Formula	System	Method	Remark	Specific resistance added to the clean boundary's [fΩ m²]	Specific resistance [fΩ m²]	Mean electron reflection probability [%]	Landauer conductance per area [×10¹⁵ S/m²]
H solute at the bcc Mo Σ17(530)[001] STGB	interstitial, 1.15 solute atoms/nm²	LAK + Landauer transport	the same calculation in r2SCAN missed its lab check on pure metals' clean boundaries; may not be converged	-0.040	0.897	50.9	0.5671